Calculated properties

compound & system & method & remark & result \\
\hline
α-quartz SiO₂ & interstitial B atom, charge +1, C1 symmetry, local vibrational mode: the 3rd highest of 3, mainly a stretch of O-B, in a phonon gap & PBEsol at r²SCAN's lattice & its lab check passed, but had no case like this; the structure may be metastable in r2SCAN; may lie within the host's longitudinal optical band & harmonic wavenumber ν̃ 905 cm⁻¹ \\
Si-I & N–S defect pair (N_Si–S_Si), charge 0, C3v symmetry, local vibrational mode: the only one, 2-fold degenerate & PBEsol at r²SCAN's lattice & - & ω_harm (64-site cell, 1 k-point) 670 cm⁻¹ \\